Computed values

crystal  symmetry  theory  K$_{0}$ [GPa]
Pb2SeBr2  R-3m  DFT (LDA)  27
Cd3Hg2SeTe4  I-4m2  DFT (LDA)  55